First-principles data

(0001) Ba₃RhC₃N₃ surface in P6₃/m, no. 176, 8.6 Å thick layer by PET-OMat-S (machine-learned potential) → surface energy per unit area 0.34 J/m^2
(101) Sc₅AuAl₄ surface in P4/mmm, no. 123, 9.9 Å thick layer by PET-OMAD-S (machine-learned potential) → surface energy per unit area 1.58 J/m^2
(001) IrB₂ surface in Pmmn, no. 59, 8.0 Å thick layer by DFT-PBEsol → surface energy per unit area 2.70 J/m^2
(11-20) Ba₂Au₂SnAs surface in P-6m2, no. 187, 9.2 Å thick layer by hybrid DFT (HSE06) (remark: doubtful: it includes the strain energy of another functional's geometry) → surface energy per unit area 0.64 J/m^2
(101) Nb₂Pd surface in I4/mcm, no. 140, 6.0 Å thick layer by DFT-PBEsol → surface energy per unit area 2.32 J/m^2
(010) TaSiC₂ surface in Cm, no. 8, 8.1 Å thick layer by HSEsol (remark: doubtful: it includes the strain energy of another functional's geometry) → surface energy per unit area 2.20 J/m^2
(10-10) ZrNiGa surface in P-62m, no. 189, 11.8 Å thick layer by DFT-PBEsol → surface energy per unit area 2.35 J/m^2
(11-20) LaFe surface in R-3m, no. 166, 5.9 Å thick layer by DFT (r2SCAN) (remark: doubtful) → surface energy per unit area 1.01 J/m^2
(11-20) CdAl₄Sb₄S surface in R3m, no. 160, 6.5 Å thick layer by WC (remark: doubtful: it includes the strain energy of another functional's geometry) → surface energy per unit area 0.62 J/m^2
(001) TiNb₄ surface in C2/m, no. 12, 8.3 Å thick layer by r2SCAN+D3(BJ)-ATM → surface energy per unit area 2.85 J/m^2
(010) Mg₂ZnO₃ surface in Cmmm, no. 65, 19.1 Å thick layer by r2SCAN-L (remark: doubtful: it includes the strain energy of another functional's geometry) → surface energy per unit area 0.90 J/m^2
AgTaO3 in P4/mbm, (101) surface, 4.8 Å film by DFT-PBEsol → surface energy per unit area 0.58 J/m^2
(100) Pt₄Cu₃Sn surface in I4/mmm, no. 139, 10.0 Å thick layer by DFT-PBEsol → surface energy per unit area 1.89 J/m^2
(110) Sr₅AgZn₄ surface in P4/mmm, no. 123, 8.1 Å thick layer by DFT (r2SCAN) → surface energy per unit area 0.60 J/m^2
(11-20) Mn₂Co₂SiGe surface in P-6m2, no. 187, 6.0 Å thick layer by DFT-PBEsol → surface energy per unit area 2.18 J/m^2
(100) Ag₂CuSnSe₄ surface in I-42m, no. 121, 11.4 Å thick layer by r2SCAN+D3(BJ) → surface energy per unit area 0.68 J/m^2